formula  system  theory  remark  result
amorphous In-Ga-Zn-O (In:Ga:Zn = 5:1:3)  O atom (bonded to 3 In and 1 Zn; 3.86 Å from the defect) at interstitial H (charge -1; as H on metal; nearest metals In at 1.9 Å, In at 2.1 Å, Ga at 2.2 Å, Zn at 3.0 Å and Zn at 3.1 Å)  HSE06 on r²SCAN geometries  such values missed their lab check; a learned potential made the glass; usually not the lowest form at this charge  C_Q (e²qQ/h) of ¹⁷O -2.74 MHz
underdense amorphous InGaZnO$_{4}$ of density 5.24 g/cm³  O atom (bonded to 1 In, 1 Ga and 2 Zn at 1.90 to 2.15 Å), non-defective cell, melt-quench realization 4  r²SCAN with semicore states  such values missed their lab check; a learned potential made the glass  C_Q (e²qQ/h) of ¹⁷O -2.52 MHz
amorphous Ga2O3  O atom (bonded to 3 Ga; 3.77 Å from the defect) (the lower in coupling of 2 such) at interstitial H (charge +1; as a hydroxyl; nearest metals Ga at 2.5 Å, Ga at 2.7 Å, Ga at 2.8 Å, Ga at 2.8 Å and Ga at 2.8 Å)  HSE06 on r²SCAN geometries  such values missed their lab check; a learned potential made the glass  C_Q (e²qQ/h) of ¹⁷O 5.76 MHz
amorphous In-Ga-Zn-O (In:Ga:Zn = 5:1:6)  O atom (bonded to 2 In and 1 Ga; 3.07 Å from the defect) at an O vacancy holding one H (charge -1; as H on metal; the missing O was bonded to 4 In; nearest metals In at 1.7 Å, In at 2.2 Å, In at 2.3 Å, In at 2.6 Å and In at 3.7 Å)  HSE06 on r²SCAN geometries  such values missed their lab check; a learned potential made the glass; it may ionize in a larger cell; metals trap two of the electrons, and in HSE06 such forms are almost never as stable as charge +1  C_Q (e²qQ/h) of ¹⁷O 2.73 MHz
amorphous Ga-Zn mixed oxide with a molar Ga-to-Zn ratio of 1:2  O atom (bonded to 2 Ga and 1 Zn at 1.83 to 1.97 Å), non-defective cell, melt-quench realization 2  HSE06 on r²SCAN geometries  such values missed their lab check; a learned potential made the glass  C_Q (e²qQ/h) of ¹⁷O 4.14 MHz
amorphous In-Ga-Zn-O (In:Ga:Zn = 4:2:3)  O atom (bonded to 1 In, 1 Ga and 2 Zn; 2.85 Å from the defect) at an O vacancy (charge 0; the missing O was bonded to 1 In and 2 Ga; nearest metals Ga at 1.5 Å, In at 1.7 Å, Ga at 2.9 Å, In at 3.0 Å and Zn at 3.2 Å)  HSE06 on r²SCAN geometries  such values missed their lab check; a learned potential made the glass  C_Q (e²qQ/h) of ¹⁷O 2.13 MHz
amorphous In-Zn oxide (In:Zn = 1:1)  O atom (bonded to 2 In and 2 Zn at 1.97 to 2.24 Å), defect-free, quenched sample 3  r²SCAN with semicore states  such values missed their lab check; a learned potential made the glass  C_Q (e²qQ/h) of ¹⁷O 2.15 MHz
amorphous In-Ga-Zn-O (In:Ga:Zn = 1:1:2)  O atom (bonded to 1 In, 1 Ga and 2 Zn; to 1 In, 1 Ga and 1 Zn without the defect; 3.47 Å from the defect) at an O vacancy holding two H (charge +2; as one H on metal and a hydroxyl; the missing O was bonded to 2 In and 2 Zn; nearest metals In at 2.0 Å, Zn at 2.5 Å, In at 2.8 Å, Zn at 3.1 Å and Zn at 3.5 Å)  LAK on r²SCAN geometries  such values missed their lab check; a learned potential made the glass  C_Q (e²qQ/h) of ¹⁷O -0.93 MHz
amorphous In-Ga-Zn-O (In:Ga:Zn = 4:1:1)  O atom (neighbours Zn at 1.99 Å (which has 3 O), In at 2.15 Å (6 O), In at 2.17 Å (6 O); 2.88 Å from the defect) at interstitial H (charge -1; as H on metal; nearest metals Zn at 1.6 Å, In at 1.8 Å, In at 3.0 Å, Ga at 3.2 Å and In at 3.2 Å)  HSE06 on r²SCAN geometries  such values missed their lab check; a learned potential made the glass; usually not the lowest form at this charge  C_Q (e²qQ/h) of ¹⁷O 2.78 MHz; EFG asymmetry parameter η 0.68
amorphous In-Ga-Zn-O (In:Ga:Zn = 10:1:1)  O atom (bonded to 3 In at 2.03 to 2.16 Å), non-defective cell, melt-quench realization 2  HSE06 on r²SCAN geometries  such values missed their lab check; a learned potential made the glass  C_Q (e²qQ/h) of ¹⁷O 5.47 MHz
amorphous In-Ga-Zn oxide (In:Ga:Zn = 3:1:2)  O atom (bonded to 3 In and 1 Zn at 2.04 to 2.41 Å), defect-free, quenched sample 4  DFT-r2SCAN  such values missed their lab check; a learned potential made the glass  C_Q (e²qQ/h) of ¹⁷O 3.22 MHz; EFG asymmetry parameter η 0.57
amorphous In-Ga mixed oxide with a molar In-to-Ga ratio of 3:1  O atom (bonded to 3 In and 1 Ga; 2.88 Å from the defect) at interstitial H (charge -1; as H on metal; nearest metals In at 1.8 Å, In at 1.9 Å, Ga at 2.8 Å, Ga at 3.2 Å and In at 3.5 Å)  DFT-r2SCAN  such values missed their lab check; a learned potential made the glass; usually not the lowest form at this charge; the sign means little, as η is near 1  C_Q (e²qQ/h) of ¹⁷O 2.39 MHz; EFG asymmetry parameter η 0.90
amorphous In-Ga-Zn-O (In:Ga:Zn = 3:2:1)  O atom (bonded to 1 In and 2 Ga; 3.59 Å from the defect) at an O vacancy (charge 0; the missing O was bonded to 2 In and 1 Ga; nearest metals In at 1.8 Å, In at 2.3 Å, Ga at 2.6 Å, Ga at 3.0 Å and Ga at 3.3 Å)  HSE06 on r²SCAN geometries  such values missed their lab check; a learned potential made the glass; it may ionize in a larger cell  C_Q (e²qQ/h) of ¹⁷O 6.31 MHz
amorphous In-Ga-Zn-O (In:Ga:Zn = 1:3:2)  O atom (bonded to 3 Ga; 3.86 Å from the defect) at interstitial H (charge +1; as a hydroxyl; nearest metals Ga at 2.3 Å, Zn at 2.7 Å, In at 2.7 Å, Ga at 2.9 Å and In at 2.9 Å)  LAK on r²SCAN geometries  such values missed their lab check; a learned potential made the glass  C_Q (e²qQ/h) of ¹⁷O 6.21 MHz
amorphous In-Ga-Zn-O (In:Ga:Zn = 3:1:1)  O atom (bonded to 3 In; to 4 In without the defect; 1.91 Å from the defect) at interstitial H (charge -1; as a hydroxyl; nearest metals In at 2.5 Å, Zn at 2.7 Å, In at 2.7 Å, In at 2.8 Å and Zn at 3.1 Å)  HSE06 on r²SCAN geometries  such values missed their lab check; a learned potential made the glass; it may ionize in a larger cell; metals trap two of the electrons, and in HSE06 such forms are almost never as stable as charge +1  C_Q (e²qQ/h) of ¹⁷O 4.13 MHz
amorphous In-Ga-Zn oxide (In:Ga:Zn = 2:1:1)  O atom (bonded to 3 In and 1 Zn; 3.07 Å from the defect) at an O vacancy (charge +2; the missing O was bonded to 3 In and 1 Zn; nearest metals In at 2.1 Å, In at 2.4 Å, Zn at 2.5 Å, In at 2.8 Å and Zn at 3.1 Å)  LAK on r²SCAN geometries  such values missed their lab check; a learned potential made the glass; includes a lasting rearrangement of the glass; the sign means little, as η is near 1  C_Q (e²qQ/h) of ¹⁷O 1.18 MHz
amorphous In-Ga oxide (In:Ga = 2:1)  O atom (bonded to 3 In and 1 Ga; 3.04 Å from the defect) at an O vacancy (charge +2; the missing O was bonded to 1 In and 2 Ga; nearest metals Ga at 2.1 Å, In at 2.4 Å, Ga at 2.6 Å, In at 3.3 Å and In at 3.3 Å)  LAK on r²SCAN geometries  such values missed their lab check; a learned potential made the glass; the sign means little, as η is near 1  C_Q (e²qQ/h) of ¹⁷O -2.24 MHz
amorphous In-Ga-Zn-O (In:Ga:Zn = 2:1:2)  O atom (bonded to 1 In, 1 Ga and 2 Zn at 1.85 to 2.20 Å), non-defective cell, melt-quench realization 4  LAK on r²SCAN geometries  such values missed their lab check; a learned potential made the glass  C_Q (e²qQ/h) of ¹⁷O -2.13 MHz
amorphous In-Ga-Zn-O (In:Ga:Zn = 1:2:1)  O atom (bonded to 2 In and 1 Ga; to 2 In and 2 Ga without the defect; 2.52 Å from the defect) at interstitial H (charge -1; as a hydroxyl; nearest metals Ga at 2.4 Å, In at 2.5 Å, Ga at 2.8 Å, Ga at 2.9 Å and In at 3.0 Å)  DFT-r2SCAN  such values missed their lab check; a learned potential made the glass; it may ionize in a larger cell; metals trap two of the electrons, and in HSE06 such forms are almost never as stable as charge +1; includes a lasting rearrangement of the glass  C_Q (e²qQ/h) of ¹⁷O 4.69 MHz; EFG asymmetry parameter η 0.47
amorphous In-Zn mixed oxide with a molar In-to-Zn ratio of 5:1  O atom (bonded to 3 In and 1 Zn; to 4 In without the defect; 3.56 Å from the defect) at interstitial H (charge -1; as a hydroxyl; nearest metals In at 2.7 Å, In at 2.8 Å, In at 2.8 Å, In at 2.8 Å and In at 2.9 Å)  DFT-r2SCAN  such values missed their lab check; a learned potential made the glass; metals trap two of the electrons, and in HSE06 such forms are almost never as stable as charge +1; includes a lasting rearrangement of the glass  C_Q (e²qQ/h) of ¹⁷O -1.44 MHz; EFG asymmetry parameter η 0.71
amorphous In-Ga-Zn-O (In:Ga:Zn = 1:1:4)  O atom (bonded to 2 In and 2 Zn; 3.18 Å from the defect) at an O vacancy holding one H (charge -1; as H on metal; the missing O was bonded to 1 In, 1 Ga and 2 Zn; nearest metals Zn at 1.6 Å, In at 1.6 Å, Zn at 2.1 Å, Zn at 2.4 Å and Ga at 2.9 Å)  LAK on r²SCAN geometries  such values missed their lab check; a learned potential made the glass; it may ionize in a larger cell; metals trap two of the electrons, and in HSE06 such forms are almost never as stable as charge +1  C_Q (e²qQ/h) of ¹⁷O 4.45 MHz
amorphous In$_{2}$O$_{3}$  O atom (bonded to 4 In; 3.14 Å from the defect) at an O vacancy (charge 0; the missing O was bonded to 3 In; nearest metals In at 1.9 Å, In at 2.4 Å, In at 3.1 Å, In at 3.7 Å and In at 3.8 Å)  HSE06 on r²SCAN geometries  such values missed their lab check; a learned potential made the glass; the structure isn't a minimum in HSE06; it may ionize in a larger cell; includes a lasting rearrangement of the glass  C_Q (e²qQ/h) of ¹⁷O 2.02 MHz
amorphous In-Ga mixed oxide with a molar In-to-Ga ratio of 1:1  O atom (neighbours Ga at 1.90 Å (which has 4 O), Ga at 1.96 Å (4 O), In at 2.27 Å (5 O), In at 2.32 Å (5 O); 2.5 Å from the defect) at an O vacancy (charge +2; the missing O was bonded to 1 In and 2 Ga; nearest metals In at 2.1 Å, Ga at 2.2 Å, Ga at 2.3 Å, Ga at 2.7 Å and Ga at 3.2 Å)  LAK on r²SCAN geometries  such values missed their lab check; a learned potential made the glass; includes a lasting rearrangement of the glass; the sign means little, as η is near 1  C_Q (e²qQ/h) of ¹⁷O -1.76 MHz; EFG asymmetry parameter η 0.85
amorphous In-Ga mixed oxide with a molar In-to-Ga ratio of 1:2  O atom (bonded to 3 Ga; 3.52 Å from the defect) at interstitial H (charge +1; as a hydroxyl; nearest metals Ga at 2.5 Å, Ga at 2.6 Å, In at 2.7 Å, Ga at 2.7 Å and In at 2.9 Å)  DFT-r2SCAN  such values missed their lab check; a learned potential made the glass; includes a lasting rearrangement of the glass  C_Q (e²qQ/h) of ¹⁷O 5.88 MHz; EFG asymmetry parameter η 0.63